Simulation summary

Pt8Fe2Mn [C2/m]
functional: DFT-PBEsol
volume per atom: 14 A^3/atom